Computed values

According to r²SCAN, the AlPt7Ca2As3 (107) surface (space group I-4m2) has a surface energy σ of 1.10 J/m2. At the r2SCAN+rVV10 level, the (101) surface of Li2PbGeS4 (space group I-42m) (remark: perhaps lowered by a distortion) shows a surface energy σ of 0.87 J/m2. According to r²SCAN, the Al7YN8 (010) surface (space group Cm) has a surface energy σ of 2.09 J/m2. According to r²SCAN, the (101) surface plane of actinium sulfide (Ac2S3) (space group Pnma) has a surface energy σ of 0.67 J/m2. At the r²SCAN level, the Ho3CO2 (110) surface (space group C2/c) shows a surface energy σ of 1.39 J/m2. According to r²SCAN, the (111) surface of Ca13Al14 (space group C2/m) has a surface energy σ of 0.78 J/m2. At the r²SCAN level, the Al6Cu6Y (110) surface (space group Immm) shows a surface energy σ of 1.58 J/m2. According to r2SCAN+rVV10, the (31-4) surface of Na4CoO3 (space group Cc) (remark: may be polar) has a surface energy σ of 0.70 J/m2. According to r2SCAN+D4, the (101) surface plane of zirconium trisulfide (ZrS3) (space group P2_1/m) has a surface energy σ of 0.36 J/m2. According to r²SCAN, the Co2ScGeC (111) surface (space group Cmcm) (non-spin-polarized) has a surface energy σ of 2.05 J/m2. According to r²SCAN, the (001) surface of Ti2N (space group Cmcm) (another cut) has a surface energy σ of 2.05 J/m2. According to r²SCAN, the (105) surface of ScPt2In7 (space group I4/mmm) has a surface energy σ of 0.87 J/m2. According to GGA-PBEsol, the (001) surface of Nb5V2 (space group I4/mmm) has a surface energy σ of 2.59 J/m2. At the r²SCAN level, the Rh4Fe3Si (112) surface (space group I4/mmm) shows a surface energy σ of 2.15 J/m2. According to r²SCAN, the Rh6LaSb4 (20-21) surface (space group P-6m2) has a surface energy σ of 1.14 J/m2. At the r²SCAN level, the ScGeSi (010) surface (space group Cmcm) shows a surface energy σ of 0.93 J/m2. According to r²SCAN, the GaCuNb (110) surface (space group Amm2) has a surface energy σ of 2.08 J/m2. According to r²SCAN, the ZnBa3O4 (111) surface (space group Pnma) has a surface energy σ of 0.54 J/m2. At the r²SCAN level, the CsCl-type RhHf (110) surface shows a surface energy σ of 1.56 J/m2. At the r2SCAN+rVV10 level, the (010) surface of Cu2MgSiS4 (space group Pmn21) shows a surface energy σ of 0.41 J/m2. According to r²SCAN, the VNb (100) surface (space group Pm-3m) has a surface energy σ of 2.29 J/m2. According to r²SCAN, the 1:2 ordered perovskite barium magnesium tantalate (11-20) surface has a surface energy σ of 1.27 J/m2. At the r²SCAN level, the D022 tantalum trialuminide (101) surface shows a surface energy σ of 2.04 J/m2. According to r2SCAN+U, the CaCrTiP3O12 (01-12) surface (space group R3c) has a surface energy σ of 0.93 J/m2.